First-principles data

* densified amorphous SiO2, reaction Si-O + HF → Si-F + H-O of one molecule with one Si-O bond, at one 1.62 Å bond picked as typical, with the attacked Si bonded to 4 O, and the leaving O to 2 Si at an angle of 139° to the bond, at the transition state: r2SCAN+rVV10 (remark: the glass is a bond-switching model; the attacked bond doesn't fully break) Si(attacked)–O(leaving) distance 1.79 Å, Si(attacked)–F(molecule) distance 2.01 Å, F(molecule)–H(transferred) distance 1.31 Å, r(leaving O···transferred H) 1.07 Å
* low-k organosilicate glass (SiCOH) with a 2:3 CH3:Si ratio (Si27C18O45H54 supercell), reaction Si-O + H2S → Si-SH + H-O of one molecule with one Si-O bond, at one 1.64 Å bond picked for a low product, with the attacked Si bonded to 3 O and 1 C, and the leaving O to 2 Si at an angle of 134° to the bond, at the transition state: r2SCAN+rVV10 (remark: the glass is a bond-switching model) Si(attacked)–O(leaving) distance 1.89 Å, Si(attacked)–S(molecule) distance 2.67 Å, S(molecule)–H(transferred) distance 1.83 Å, r(leaving O···transferred H) 1.06 Å
* HfSiO4 glass, reaction Si-O + H2 → Si-H + H-O of one molecule with one Si-O bond, at one 1.62 Å bond picked as typical, with the attacked Si bonded to 4 O, and the leaving O to 2 Si at an angle of 133° to the bond, in the product: r2SCAN+rVV10 (remark: a learned potential made the glass; other bonds change too) Si(attacked)–O(leaving) distance 2.82 Å, Si–H distance (attacked atom to the molecule's attacking atom) 1.46 Å, r(attacking H···transferred H) 3.22 Å, r(leaving O···transferred H) 0.97 Å
* amorphous SiO2 with one OH group to six Si (modelled as Si36O75H6), reaction Si-O + NH3 → Si-NH2 + H-O of one molecule with one Si-O bond, at one 1.61 Å bond picked as typical, with the attacked Si bonded to 4 O, and the leaving O to 2 Si at an angle of 156° to the bond, in the product: r2SCAN+rVV10 (remark: the glass is a bond-switching model) Si(attacked)–O(leaving) distance 3.17 Å, Si(attacked)–N(molecule) distance 1.70 Å, N(molecule)–H(transferred) distance 1.84 Å, r(leaving O···transferred H) 0.98 Å
* 7 at.% F-doped silica glass (SiOF) modeled as Si36F8O68, reaction Si-O + H2 → Si-H + H-O of one molecule with one Si-O bond, at one 1.62 Å bond picked for a low transition state, with the attacked Si bonded to 1 F and 3 O, and the leaving O to 2 Si at an angle of 122° to the bond, in the product: r2SCAN+rVV10 (remark: the glass is a bond-switching model) Si(attacked)–O(leaving) distance 2.61 Å, Si–H distance (attacked atom to the molecule's attacking atom) 1.46 Å, r(attacking H···transferred H) 2.75 Å, r(leaving O···transferred H) 0.97 Å
* MgSiO3 glass, reaction Si-O + NH3 → Si-NH2 + H-O of one molecule with one Si-O bond, at one 1.61 Å bond picked as typical, with the attacked Si bonded to 4 O, and the leaving O to 1 Si and 3 Mg at angles of 82°, 99° and 113° to the bond, with the molecule beside it, before it reacts: r2SCAN+rVV10 (remark: a learned potential made the glass; other bonds change too) Si(attacked)–O(leaving) distance 1.61 Å, Si(attacked)–N(molecule) distance 2.92 Å, N(molecule)–H(transferred) distance 1.02 Å, r(leaving O···transferred H) 2.28 Å
* Hf2Si2O5N2 glass, reaction Si-O + H2O → Si-OH + H-O of one molecule with one Si-O bond, at one 1.59 Å bond picked as typical, with the attacked Si bonded to 3 O and 1 N, and the leaving O to 2 Si at an angle of 171° to the bond, at the transition state: r2SCAN+rVV10 (remark: a learned potential made the glass; other bonds change too; the highest of 2 saddles; the attacked bond doesn't fully break; a higher saddle may lie on the way) Si(attacked)–O(leaving) distance 1.77 Å, Si(attacked)–O(molecule) distance 2.29 Å, O(molecule)–H(transferred) distance 3.47 Å, r(leaving O···transferred H) 0.99 Å